Compound	Space group	Functional	Result
InIr₂Si₂	I4/mmm, no. 139	DFT-r2SCAN	imaginary part of the interband dielectric function at 3 eV 12; imaginary part of the interband dielectric function at 5 eV 10
AlGa₃Zn₃	R3̄, no. 148	DFT-r2SCAN	imaginary part of the interband dielectric function at 0.5 eV 259; imaginary part of the interband dielectric function at 0.75 eV 103; imaginary part of the interband dielectric function at 1 eV 52; imaginary part of the interband dielectric function at 1.25 eV 38; imaginary part of the interband dielectric function at 1.5 eV 36; imaginary part of the interband dielectric function at 2 eV 23
LaCuAs	P63/mmc	DFT-r2SCAN	imaginary part of the interband dielectric function at 0.5 eV 8.3; imaginary part of the interband dielectric function at 0.75 eV 4.4; imaginary part of the interband dielectric function at 1 eV 2.3; imaginary part of the interband dielectric function at 1.25 eV 5.0; imaginary part of the interband dielectric function at 1.5 eV 12; imaginary part of the interband dielectric function at 2 eV 16
ordered Ba₀.₅Ca₀.₅PdGa	P3̄m1, no. 164	DFT-r2SCAN	imaginary part of the interband dielectric function at 3 eV 5.1; imaginary part of the interband dielectric function at 5 eV 4.1
Pt₂Rh₃Ti₄	C2/m, no. 12	DFT-r2SCAN	imaginary part of the interband dielectric function at 0.5 eV 92; imaginary part of the interband dielectric function at 0.75 eV 55; imaginary part of the interband dielectric function at 1 eV 43; imaginary part of the interband dielectric function at 1.25 eV 30; imaginary part of the interband dielectric function at 1.5 eV 28; imaginary part of the interband dielectric function at 2 eV 27
InCu₆Sc₁₂	Im3̄, no. 204	DFT-r2SCAN	imaginary part of the interband dielectric function at 3 eV 6.8; imaginary part of the interband dielectric function at 5 eV 7.1
La4CoInBi	Cmcm	DFT-r2SCAN	imaginary part of the interband dielectric function at 3 eV 12; imaginary part of the interband dielectric function at 5 eV 8.3
Ru4Al13	C2/m	DFT-r2SCAN	imaginary part of the interband dielectric function at 3 eV 14; imaginary part of the interband dielectric function at 5 eV 17
TaAuS₂	P6̄m2, no. 187	DFT-r2SCAN	imaginary part of the interband dielectric function at 3 eV 7.8; imaginary part of the interband dielectric function at 5 eV 9.8
Mo3Rh3Pt2	Pmmm	DFT-r2SCAN	imaginary part of the interband dielectric function at 0.5 eV 134; imaginary part of the interband dielectric function at 0.75 eV 118; imaginary part of the interband dielectric function at 1 eV 83; imaginary part of the interband dielectric function at 1.25 eV 61; imaginary part of the interband dielectric function at 1.5 eV 56; imaginary part of the interband dielectric function at 2 eV 44
CuPtTi₂	I4/mmm, no. 139	DFT-r2SCAN	imaginary part of the interband dielectric function at 3 eV 13; imaginary part of the interband dielectric function at 5 eV 10
Zn₂NiMgSr	Imm2, no. 44	DFT-r2SCAN	imaginary part of the interband dielectric function at 3 eV 6.6; imaginary part of the interband dielectric function at 5 eV 3.2
Zn₂Zr₆Hf	P1̄, no. 2	DFT-r2SCAN	imaginary part of the interband dielectric function at 3 eV 15; imaginary part of the interband dielectric function at 5 eV 7.0
Au₄PtPd₃	I4/mmm, no. 139	DFT-r2SCAN	imaginary part of the interband dielectric function at 3 eV 11; imaginary part of the interband dielectric function at 5 eV 5.0
Ga₅Ca	I4/mmm, no. 139	DFT-r2SCAN	imaginary part of the interband dielectric function at 0.5 eV 19; imaginary part of the interband dielectric function at 0.75 eV 21; imaginary part of the interband dielectric function at 1 eV 27; imaginary part of the interband dielectric function at 1.25 eV 37; imaginary part of the interband dielectric function at 1.5 eV 33; imaginary part of the interband dielectric function at 2 eV 28
GaInIrSr	R3m, no. 160	DFT-r2SCAN	imaginary part of the interband dielectric function at 3 eV 4.6; imaginary part of the interband dielectric function at 5 eV 5.9